DFT results

formula	symmetry	case	functional	remark	highest optical phonon frequency at Γ [1/cm]
Cd₂SeTe	I4̄2d	external pressure of 2 GPa	DFT-LDA	without LO-TO splitting	211
SiSSe	I2₁2₁2₁	-	PET-OMAD-S (machine-learned potential)	without LO-TO splitting	521
InGa5AlP7	R3m	-	PET-OMat-S (machine-learned potential)	without LO-TO splitting	444
RbAu₃Si	R3m	(112̄0)-plane biaxial strain: +1.5%, cell clamped out of plane	HSE06 hybrid DFT	without LO-TO splitting	288
dititanium carbide (Ti₂C)	P3̄m1	-	DFT-LDA	without LO-TO splitting	651
K2TeBr4	I4/mmm	-	PET-MAD-S 1.6 (machine-learned potential)	without LO-TO splitting	160
AgCuAsO₄	I4̄	-	MACE-MPA-0 (machine-learned potential)	without LO-TO splitting	701
Nb₅Cr	Cmmm	-	MACE-MPA-0 (machine-learned potential)	without LO-TO splitting	226
LiAgSe	P63/mmc	-	DFT (PBEsol)	without LO-TO splitting	314
AuIn₂SbTe₂	I4̄m2	-	DFT (PBEsol)	without LO-TO splitting	174
ZrAu₄	I4/m	-	DFT (PBEsol)	without LO-TO splitting	177
Al4N3P	P-43m	-	r2SCAN meta-GGA	without LO-TO splitting	604